When a Si vacancy near the SiO2/4H-SiC interface, with SiO2 on both polar faces (5.8 Å from interface 1 toward the 4H-SiC bulk, Si face (0001) of 4H-SiC in contact with SiO2, C-coordinated site, CN = 4) is calculated with HISS (remark: one site in one model; a metastable level in HSE06; the defect moves or rebonds away from this site; the same calculation in HSE06 missed its lab check), the transition level above valence band of 4H-SiC (0/-1) is 2.65 eV.